At the DFT (r2SCAN) level, LaPd2Ge2 [I4/mmm] shows a length of lattice vector a of 4.385 angstrom, a unit-cell parameter c of 10.12 angstrom, a ρ_calc of 8.478 g/cc, an average nearest-neighbour interatomic distance of 2.689 angstrom and a mean nearest-neighbour (NN) distance of lanthanum for a coordination number of 16 of 3.347 angstrom. When it is measured, a = 4.338, c = 10.063 Å (CeAl2Ga2 type).
According to DFT (PBEsol), SnPbSi₂CGe₃ [Pm, no. 6] (superlattice with 2/2 periodicity) has a cell volume per atom of 22.5 Å3/atom.
At the PET-OMat-S (machine-learned potential) level, the indium gallium antimonide InGaSb₂ [P3m1, no. 156] (superlattice with 4/4 periodicity) shows a cell volume per atom of 33.3 Å3/atom.
According to DFT (PBE), Ga₃As₂Sb [I4̄m2, no. 119] has a ρ_calc of 5.160 g/cc, an average nearest-neighbour interatomic distance of 2.539 angstrom, a length of lattice vector a of 4.184 angstrom, a unit-cell parameter c of 17.68 angstrom and a mean nearest-neighbour (NN) distance of antimony for a coordination number of 4 of 2.641 angstrom.
According to Stillinger-Weber (force field), the cadmium mercury selenide CdHgSe₂ [P3m1, no. 156] (superlattice with 4/4 periodicity) has a cell volume per atom of 27.9 Å3/atom.
At the rSCAN level, a sheet of gallium sulfide GaS shows an EA of 3.76 eV.
At the PBE+D3(BJ) level, ZrSnS₂TeSe [P3m1, no. 156] (superlattice with 2/2 periodicity) shows a cell volume per atom of 24.7 Å3/atom.
According to hybrid DFT (HSE06), a sheet of platinum selenide PtSe₂ has an EA of 4.21 eV.
According to PBE+D3(BJ), a sheet of SnS2 (two layers, turned 180°, S over a deeper S) has an interlayer binding energy of the bilayer of 0.301 J m⁻².
According to DFT (PBEsol), the magnesium cadmium telluride MgCdTe₂ [P4̄m2, no. 115] has a ρ_calc of 4.815 g/cc, an average nearest-neighbour interatomic distance of 2.793 angstrom, a length of lattice vector a of 4.583 angstrom, a unit-cell parameter c of 6.437 angstrom and a mean nearest-neighbour (NN) distance of magnesium for a coordination number of 4 of 2.786 angstrom.
At the DFT (r2SCAN) level, a sheet of TaSSe (remark: doubtful: it includes the strain energy of another functional's geometry) shows a ΔEf of -1.06 eV per atom.
At the AM05 level, Ti₂MoWCN [Pmm2, no. 25] (superlattice with 2/2 periodicity) shows a density of electronic states g(E) within roughly 0.4 eV on either side of the Fermi level of 0.706 states/eV per atom.
According to HSEsol, a sheet of CdBr2 (two layers, turned 180°, Br over a deeper Br) has a theoretical bandgap energy of 4.21 eV.
At the PET-MAD-S 1.6+D3(BJ) (machine-learned potential) level, As₂SSeI₂ [Pmn2₁, no. 31] shows a frequency of the highest optical mode at Γ in the computed cell of 365.5 cm-1.
At the PET-OMat-S (machine-learned potential) level, Nb₂Mo₂W₂IrPt [P1, no. 1] (superlattice with 2/2 periodicity) shows a ΘD (elastic) of 338.1 K.
At the DFT (PBEsol) level, the Er-Sc compound ErSc [P6̄m2, no. 187] shows a cell volume per atom of 26.3 Å3/atom.